r²SCAN+rVV10 run on wurtzite-type Al0.83Sc0.17N with lutetium substituted on 2.08% of the cation sites, fully relaxed, one Al39Sc8LuN48 SQS, lowest unconstrained polarization switching pathway found for 48 f.u. (remark: not checked against measurements) finished: energy barrier for polarization reversal = 78.8 meV per formula unit
PBEsol ΔSCF on r²SCAN+rVV10 geometries run on bare bixbyite In2O3(111), Cl atom (in Cl3Hf; bonded to Hf; Cl-Hf 2.32 Å) of the adsorbed product of the step HfCl4 → HfCl3* + Cl*, coverage 0.56 per nm² (remark: its lab check passed, but had no case like this; the product may have lower forms) finished: Cl 2p3/2 BE (vs. E_vac of the adsorbate-free surface, one-point calibration to experiment) = 203.73 eV
PBEsol on HSE06 geometries run on 4H-CSi (space group P6_3mc), interstitial O atom neighboring an interstitial O atom (O_i–O_i), 4H polytype, charge +1, spin 1/2, about Cs symmetry, nucleus: O with 1 C at 1.39 Å and 2 Si at 1.70 to 1.71 Å, part of the defect, 1.39 Å from the atom with the most spin (remark: this charge is never the stable one) finished: a_iso(¹⁷O) = -15.7 MHz, A_dip(¹⁷O) (A∥ = A_iso + 2A_dip) = -5.84 MHz, e²qQ/h for ¹⁷O = 9.00 MHz, net unpaired spin inside the atomic Voronoi polyhedron = 0.038 electrons
HSE06-D3(BJ)//r²SCAN+rVV10 run on α-AlF3(01-12), five-coordinated site, reaction Al* + F* + SiCl4(g) → AlCl* + SiFCl3(g) at a top Al atom (originally bonded to 5 F), 1.92 nm² slab cell (remark: not checked against measurements; a state may be metastable) finished: reaction energy for uptake of the ligand = 0.47 eV
r²SCAN+rVV10 run on amorphous HfO2 with 6.7 OH per nm², reaction AlMe3 → AlMe2* + Me* (AlMe3 = trimethylaluminium), 1.19 nm² cell (remark: this method missed its lab check on barriers; one patch of a glass that a learned potential made) finished: transition-state energy relative to the adsorbed state = 0.62 eV, apparent barrier (transition state vs. separated reactants) = -1.10 eV
r²SCAN with HSE06 band edges + a polaron self-interaction correction run on alpha-quartz SiO2 (space group P3221), Er on Si's site (remark: such peaks were too low in GaN; this method missed its lab check on levels) finished: emission peak energy for radiative electron capture in charge state 0 = 3.95 eV
B2GP-PLYP-D3(BJ)//ωB97X-D3(BJ) run on the gas-phase dissociative electron attachment e⁻ + Se(iPr)2 → Se(iPr)⁻ + iPr (remark: not checked against measurements) finished: minimum energy thermochemically required for the reaction at 0 K = 0.69 eV
ωB97M-V/SMD//B3LYP-D4 with no outer waters run on [HfBr(OH)3(H2O)2](aq), singlet state, distorted octahedral geometry finished: ε_HOMO = -9.731 eV, ε_LUMO (orbital may be diffuse) = 0.518 eV, solvation energy ΔE_solv in implicit solvent = -176.8 kJ mol⁻¹, magnitude of the dipole moment = 13.19 D
HSE06 on r²SCAN geometries run on amorphous In-Ga-Zn oxide (In:Ga:Zn = 2:1:3), O atom (bonded to 2 In and 2 Zn; 3.20 Å from the defect) at interstitial H (charge -1; as H on metal; nearest metals Zn at 1.6 Å, Zn at 1.9 Å, Zn at 2.8 Å, Zn at 3.0 Å and In at 3.1 Å) (remark: such values missed their lab check; a learned potential made the glass; the structure isn't a minimum in HSE06; usually not the lowest form at this charge) finished: ¹⁷O quadrupolar coupling constant C_Q = -2.54 MHz
ωB97M-V/SMD//B3LYP-D4 run on NH3-assisted hydrolysis of the Si–O bond in the SiO2 cluster model SiF3-OSi(OH)3 in aqueous solution, associative alternative to the lowest reaction path identified, at 1 M etchant with 3 more explicit waters (remark: this method missed its lab check) finished: ΔG‡(25 °C, largest rise from reactants or any earlier minimum) = 70.3 kJ mol⁻¹
transition-state theory on ωB97M-V//r²SCAN+rVV10 run on hydrogen-passivated silicon (001) 2×1 surface having SB steps with rebonded edge atoms, reaction SiCl2(g) + H* → SiHCl2* (insertion in a surface bond) at a surface Si atom that is rebonded to a step, in-plane supercell area 4.73 nm² (remark: not checked against measurements) finished: log rate (base 10, s⁻¹ per free site) with the gas at 1 Torr as the initial state, at 400 °C = -1.3, log rate (base 10, s⁻¹ per free site) with the gas at 1 Torr as the initial state, at 600 °C = -0.6, log rate (base 10, s⁻¹ per free site) with the gas at 1 Torr as the initial state, at 800 °C = -0.1, log rate (base 10, s⁻¹ per free site) with the gas at 1 Torr as the initial state, at 1000 °C = 0.2, log10(k/s⁻¹) from the adsorbed state at 400 °C = 5.3, log10(k/s⁻¹) from the adsorbed state at 600 °C = 6.8
ωB97M-V//ωB97X-D3(BJ) run on gaseous Ru(allyl)I(CO)⁻, anion of: (allyl)(carbonyl)iodoruthenium finished: ground state multiplicity M = 2
ωB97X-D3(BJ) run on gaseous Ge(OMe), name: methoxogermanium finished: zero-point vibrational energy = 1.130 eV, smallest harmonic wavenumber = 131 cm-1, highest harmonic frequency = 3118 cm-1
PBEsol ΔSCF on r²SCAN+rVV10 geometries run on bare amorphous InGaZnO4, C atom (in C6H18N3Ti; bonded to 3 H and N; one of 6 alike) of reacted Ti(NMe2)4 (split into C6H18N3Ti (on O and Zn) and C2H6N (on Ga)), coverage 0.86 per nm² (remark: its lab check passed, but had no case like this; one small patch, and a learned potential made the glass; other products may be lower) finished: C 1s BE (vs. E_vac of the adsorbate-free surface, one-point calibration to experiment) = 291.68 eV
r²SCAN-D4/SMD//B3LYP-D4 run on Si–N bond cleavage by H2O, aided by H2PO4⁻(aq), in the Si(NH2)2(OH)-NHSiH3 cluster model of silicon nitride, extra explicit waters: 3, etchant: 1 M, mechanism: associative (remark: this method missed its lab check) finished: Gibbs free energy of the reactant complex relative to the separated reactants at 25 °C = -4.7 kJ mol⁻¹, Gibbs free energy of the first transition state (Si-O bond formation) relative to the separated reactants at 25 °C = 19.3 kJ mol⁻¹, relative Gibbs energy of intermediate 1 (adduct, 25 °C, separated reactants = 0) = -36.0 kJ mol⁻¹, relative Gibbs energy of TS2 (2 H transfers, 25 °C, separated reactants = 0) = -11.9 kJ mol⁻¹, Gibbs free energy of the second intermediate (adduct) relative to the separated reactants at 25 °C = -43.6 kJ mol⁻¹, G(TS3, Si-O forming) − G(separated reactants) at 25 °C = -0.1 kJ mol⁻¹
PBEsol ΔSCF on r²SCAN+rVV10 geometries run on hydroxylated α-Al2O3(0001), with 15.3 bridging OH per nm², surface O atom (bonded to 2 Al, and to Al of the adsorbate; accepting an H bond from O; level with the adsorbate-free surface's top heavy atom; one of 2 alike) beside the adsorbed product of the step (O)2AlMe* + H2O → (O)2Al(OH)* + CH4 (earlier: AlMe3 monomer binds at O-H and loses Me as CH4, then the grafted group loses Me as CH4 to another O-H), coverage 0.73 per nm² (remark: its lab check passed, but had no case like this; the product may have lower forms) finished: O 1s BE (vs. E_vac of the adsorbate-free surface, one-point calibration to experiment) = 534.13 eV, oxygen 1s core-electron binding energy shift (ΔCEBE) from the same level in the substrate = -0.21 eV
harmonic transition-state theory on RPBE//rev-vdW-DF2 run on reaction TiCpCl3* + H* → TiCl3* + CpH* on Si-terminated C54-TiSi2(111) (remark: the path may rise further; only an estimate, as no saddle converged) finished: 200 °C forward rate constant per site at unit coverages, log10(k/s⁻¹) = -15.4, 300 °C forward rate constant per site at unit coverages, log10(k/s⁻¹) = -10.5, 400 °C forward rate constant per site at unit coverages, log10(k/s⁻¹) = -7.1, log10 of the reverse rate coefficient in s⁻¹ per surface site at 300 °C, for unit coverages of the reacting species = -4.2
CCSD(T)//ωB97X-D3(BJ) run on vapor-phase elimination of atomic H from WHF4 to give WF4 (remark: not checked against measurements) finished: bond dissociation energy D_0 = 2.26 eV
rev-vdW-DF2 run on pristine anatase TiO2(101), ordered monolayer of the phosphonic acid C18H39O3P (R-PO(OH)2 → RPO3H* + H*, R = octadecyl, H* on a surface anion), molecular coverage 5.17 nm⁻², 2 per periodic cell (remark: this kind of calculation missed its lab check; such changes were mostly too negative; protons moved, so the layer isn't quite the equation's product) finished: coating-induced work function change Δφ from the vacuum level shift under flat-band conditions = -1.45 eV
rev-vdW-DF2 run on the reaction CH3CC* → CH2CC* + H* on Si-terminated IrSi(011) (axes b < a < c) (remark: this method missed its lab check) finished: forward activation barrier from the adsorbed reactant = 1.22 eV
binary-encounter-Bethe (BEB) theory on Hartree-Fock orbitals with an ωB97M-V threshold run on gaseous RuBr2(CO), name: dibromo(carbonyl)ruthenium (remark: not checked against measurements; Hartree-Fock's electronic state may differ from DFT's) finished: peak electron-impact total ionization cross section (TICS) = 14.4 Å², position of the maximum in the electron ionisation cross-section = 72 eV
RPBE//rev-vdW-DF2 run on H2O adsorbate on the Al/Ni-terminated NiAl(110) facet (remark: the same calculation in rev-vdW-DF2 missed its lab check) finished: binding energy to the surface (negative if bound) = -0.20 eV
r²SCAN run on antiferrodistortive O3SrTi, Zn-on-Ti substitution (ZnTi), net charge -2 e finished: 6-atom average of the O net atomic charge (Bader) at 2.0 Å from the defect center = -1.29 e, 4-atom average of the Sr net atomic charge (Bader) at 3.3 Å from the defect center = 1.62 e, 4-atom average of the Sr net atomic charge (Bader) at 3.4 Å from the defect center = 1.62 e, 6-atom average of the Ti net atomic charge (Bader) at 3.9 Å from the defect center = 2.28 e
r²SCAN with spin–orbit coupling + Boltzmann transport with a constant relaxation time run on LaMg2Cu9 (space group P63/mmc), r2SCAN structure (remark: the same calculation in r2SCAN missed its lab check on Hall coefficients for a constant mean free path) finished: weak-field ordinary Hall coefficient at 295 K with the magnetic field along the a axis = 3.69 ×10⁻¹⁰ m³/C, normal Hall coefficient at 295 K in a weak magnetic field parallel to c (negative for n-type conduction) = -4.27 ×10⁻¹⁰ m³/C, direction-averaged ordinary low-field Hall coefficient RH at 295 K (negative for electrons) = 1.04 ×10⁻¹⁰ m³/C
r²SCAN+rVV10 run on wurtzite-type AlN with scandium substituted on 8.33% of the cation sites, (0001)-oriented film at -2% biaxial strain, single Al44Sc4N48 special quasirandom structure, monodomain (remark: not checked against measurements) finished: clamped-film piezoelectric coefficient d33,f along the film normal = 3.38 pm/V
RPBE//rev-vdW-DF2 run on reaction Al(dmap)(CH3)* → Al(CH3)* + dmap* on Al-terminated θ-CuAl2(001), dmap: 1-dimethylamino-2-propoxide (remark: this method puts whole depositions too far uphill) finished: reaction energy for separately adsorbed reactants and products = 0.35 eV
rev-vdW-DF2 run on N(CH3)2 adsorbed on Al/Rh-terminated RhAl(110), slab cell with a surface area of 1.01 nm² (remark: not checked against measurements; at best metastable in rev-vdW-DF2; a forced packing, past saturation; may be far too high, as forms that rebuild the surface were set aside) finished: coverage-dependent average formation energy per adsorbate, θ = 7.9 nm⁻², relative to CH4, NH3 and H2 in the gas phase = 3.15 eV
PBE0-D3(BJ) run on gas-phase reaction W(vtms)(CO)5 → W(vtms)(CO)4 + CO, vtms: vinyltrimethylsilane (remark: this method missed its lab check) finished: enthalpy of bond dissociation at 298 K = 142.1 kJ mol⁻¹, reaction entropy at 298 K and 1 bar = 148 J/(mol K)
ωB97X-D3(BJ) run on pre-reaction complex of the gas-phase reaction HfCl4 + C6H5OH → Hf(OC6H5)Cl3 + HCl, singlet; second reactant: a molecular model of a phenolic hydroxyl; surface modeled: an oxidised carbon mask, or a resist finished: hydrogen–chlorine distance for the bond that the reaction forms = 2.51 Å, Mayer bond order of the H–Cl bond formed in the reaction = 0.03
rev-vdW-DF2 on r²SCAN+rVV10 geometries run on carbon-doped oxide (SiCOH) with one CH3 for every three Si (amorphous Si30C10O55H30 model), reaction Si-O + HCl → Si-Cl + H-O of one molecule with one Si-O bond, attack on Si bonded to 4 O, cleaving one typical 1.62 Å bond to O that bridges 2 Si at 132° (remark: barely checked against measurements; the glass is a bond-switching model; probably about 0.2 eV too low, to judge by coupled cluster on molecules; the highest of 2 saddles) finished: energy of the activated complex relative to the free gas and the bare glass = 1.41 eV, activation barrier ΔE‡ referenced to the molecule's most stable precursor state at the bond = 1.72 eV
transition-state theory on PBE0-D3(BJ) run on gas-phase reaction Nb(NMe2)5 + H2 → NbH(NMe2)4 + HNMe2 (remark: not checked against measurements) finished: log10(k′/s⁻¹), with k′ the pseudo-first-order rate constant at 100 Pa co-reactant and 200 °C = -5.2, log10(k′/s⁻¹), with k′ the pseudo-first-order rate constant at 100 Pa co-reactant and 300 °C = -3.7, log10(k′/s⁻¹), with k′ the pseudo-first-order rate constant at 100 Pa co-reactant and 400 °C = -2.6
transition-state theory with Eckart tunneling on PW6B95-D3(BJ)//ωB97X-D3(BJ) run on gas-phase reaction Ru(chd)(CO)2 + B(OH)(OSiH3)2 → RuH(OB(OSiH3)2)(chd)(CO)2, second reactant: a molecular model of boron's hydroxyl; surface modeled: silica; chd: 1,3-cyclohexadiene (remark: not checked against measurements) finished: log10 of the bimolecular rate constant in cm³/(molecule·s) at 100 °C (high-pressure limit) = -27.8, log10 of the bimolecular rate constant in cm³/(molecule·s) at 200 °C (high-pressure limit) = -25.5, log10 of the bimolecular rate constant in cm³/(molecule·s) at 300 °C (high-pressure limit) = -23.9, log10 of the bimolecular rate constant in cm³/(molecule·s) at 400 °C (high-pressure limit) = -22.7